Simulation summary

GGA-PBEsol gives GeC$_{5}$ in No. 156 (-1.2% (0001) biaxial strain) a theoretical lowest direct bandgap of 2.322 eV.

HSE predicts that CdSc$_{2}$S$_{4}$ in No. 227 has a theoretical lowest direct bandgap of 1.949 eV. In the lab, it shows a band gap of 2.3 eV (spinel).

PET-OMat-S (machine-learned potential) predicts that α-Mg3Bi2 in P-3m1 has a V/N of 28.7 Å3/atom.

GGA-PBEsol predicts that ZrGeSi2O8 in Pm has a ρ of 5.106 g/cc, a nearest-neighbor distance averaged over all atoms of 1.840 Å, a lattice parameter along the a axis of 4.392 Å, a lattice parameter b of 2.873 Å, a c-axis lattice parameter of 8.970 Å and a lattice angle β of the conventional cell of 90.02 deg.

GGA-PBE predicts that CdZnTe2 in Pmn21 (+2% biaxial strain in the (001) plane) has an energy difference ΔE with respect to the unstrained lattice of 5.735 meV atom⁻¹ and an average in-plane stress (tensile positive) of 1.464 GPa.

PET-MAD-S 1.6 (machine-learned potential) predicts that BaSr3F8 in Pm-3m has a B$_{0}$ of 69 GPa.

r²SCAN gives rorisite (CaFCl) (remark: without LO-TO splitting) a highest optical phonon frequency at Γ of 351 cm^-1.

GGA-PBE gives MnFePtNi in No. 25 (remark: doubtful) a ΔE$_{f}$ of -0.14 eV atom⁻¹.